Computed values

Al on Ti's site in a stack of monoclinic HfO$_2$(010) between TiN(001) electrodes, site in the electrode's interface layer (interface 1), CN(N) = 5, CN(O) = 1, 9.4×10¹³ cm⁻² / PBEsol (remark: one site in one model; only its sign was checked against measurements) / shift of the electron barrier (positive if the effective work function rises) -0.01 eV
La in place of Al in the a-Al$_2$O$_3$ stack between TiN(001) electrodes, with an added 5.2 O/nm², 3.6 Å from the electrode's outer plane at interface 1, in the amorphous Al2O3, at a site bonded to 1 N + 5 O, 8.6×10¹³ per cm² / LAK (remark: one site in one model; the defect moves or rebonds away from this site; includes a wider rearrangement of the stack; only its sign was checked against measurements) / shift of the electron barrier (positive if the effective work function rises) -0.95 eV
Ti on Zr's site in a stack of monoclinic ZrO2(010) between TiN(001) electrodes with 5.5 more O per nm², 3.1 Å from the electrode's outer plane at interface 1, in the monoclinic ZrO2, at a site bonded to 7 O, 9.2×10¹³ per cm² / PBEsol (remark: one site in one model; another form of the defect shifts it differently; only its sign was checked against measurements) / shift of the electron barrier (positive if the effective work function rises) -0.04 eV
interstitial O in a heterostructure of monoclinic HfO$_2$(001) between Ti$_3$AlC(001) electrodes, within the electrode, d = 4.1 Å from interface 1, 7.5×10¹³ cm^-2 / LAK (remark: one site in one model; only its sign was checked against measurements) / shift of the electron barrier (positive if the effective work function rises) -0.01 eV
interstitial O in a stack of monoclinic HfO2(010) between W(110) electrodes with 5.6 more O per nm², within the electrode, d = 3.5 Å from interface 1, 9.4×10¹³ cm^-2 / HSE06 (remark: one site in one model; includes a wider rearrangement of the stack; only its sign was checked against measurements) / shift of the electron barrier (positive if the effective work function rises) 0.01 eV
interstitial H in a stack of a-Al$_2$O$_3$ between W(110) electrodes, O-enriched by 6.2 per nm², 1.2 Å from the outermost atomic plane of the electrode at interface 1, 8.8×10¹³ cm⁻² / r2SCAN (remark: one site in one model; only its sign was checked against measurements) / shift of the electron barrier (positive if the effective work function rises) 0.01 eV
interstitial H in a stack of orthorhombic Hf0.5Zr0.5O2 between TiN(111) electrodes with 5.6 more O per nm², 2.2 Å from the outermost atomic plane of the electrode at interface 2, 6.3×10¹³ cm⁻² / PBEsol (remark: one site in one model; the oxide holds a little charge at the Fermi level; only its sign was checked against measurements) / shift of the electron barrier (positive if the effective work function rises) 0.08 eV
H interstitial in a TaN(001)/amorphous HfO$_2$/TaN(001) stack containing 4.8 additional O per nm², 1.8 Å from the outermost atomic plane of the electrode at interface 1, 8.0×10¹³ cm⁻² / LAK (remark: one site in one model; only its sign was checked against measurements) / shift of the electron barrier (positive if the effective work function rises) 0.06 eV
F substituting for O in amorphous HfO$_2$ sandwiched between Pt(111) electrodes, d = 2.7 Å from the electrode's outermost plane, interface 1, 2 Hf + 1 Pt coordination, 9.9×10¹³ cm^-2 / PBEsol (remark: one site in one model; only its sign was checked against measurements) / shift of the electron barrier (positive if the effective work function rises) -0.01 eV
an O vacancy in a stack of monoclinic HfO2(010) between Mo(110) electrodes with 5.6 more O per nm², 1.9 Å from the electrode's outer plane at interface 1, at a site bonded to 2 Hf + 1 Mo, 9.4×10¹³ per cm² / HSE06 (remark: one site in one model; only its sign was checked against measurements) / shift of the electron barrier (positive if the effective work function rises) -0.07 eV
interstitial H defect in a metal/orthorhombic Hf$_{0.5}$Zr$_{0.5}$O$_2$/metal sandwich with W(001) as both electrodes, 1.4 Å from the outermost atomic plane of the electrode at interface 1, 7.5×10¹³ cm⁻² / HSE06 (remark: one site in one model; only its sign was checked against measurements) / shift of the electron barrier (positive if the effective work function rises) -0.01 eV
interstitial O in a heterostructure of amorphous Al$_2$O$_3$ between TaN(001) electrodes, 1.9 Å from the outermost atomic plane of the electrode at interface 1, 8.0×10¹³ cm⁻² / PBEsol (remark: one site in one model; another form of the defect shifts it differently; only its sign was checked against measurements) / shift of the electron barrier (positive if the effective work function rises) 0.52 eV
Al on Si's site in a stack of amorphous SiO2 between Mo(110) electrodes with 1.8 more O per nm², 3.2 Å from the electrode's outer plane at interface 1, in the amorphous SiO2, at a site bonded to 4 O, 8.9×10¹³ per cm² / PBEsol (remark: one site in one model; includes a wider rearrangement of the stack; only its sign was checked against measurements) / shift of the electron barrier (positive if the effective work function rises) 0.24 eV
interstitial O in an amorphous Al$_2$O$_3$ stack with Mo(110) electrodes on both sides and 6.2 extra O per nm², 3.5 Å from the outermost electrode plane at interface 1, in a-Al$_2$O$_3$, 8.9×10¹³ cm⁻² / r2SCAN (remark: one site in one model; the defect moves or rebonds away from this site; only its sign was checked against measurements) / shift of the electron barrier (positive if the effective work function rises) 0.31 eV
O on N's site in a stack of amorphous HfO2 and amorphous SiO2 between TiN(001) electrodes with 1.7 more O per nm², in the electrode's outer plane at interface 1 (with the amorphous HfO2), at a site bonded to 5 Ti, 8.6×10¹³ per cm² / r2SCAN (remark: one site in one model; only its sign was checked against measurements) / shift of the electron barrier (positive if the effective work function rises) -0.04 eV
La substituting for Hf in amorphous HfO$_2$ sandwiched between Ru(0001) electrodes, d = 2.6 Å from the electrode's outermost plane, interface 1, 5 O + 3 Ru coordination, 10.5×10¹³ cm^-2 / LAK (remark: one site in one model; includes a wider rearrangement of the stack; only its sign was checked against measurements) / shift of the electron barrier (positive if the effective work function rises) 0.38 eV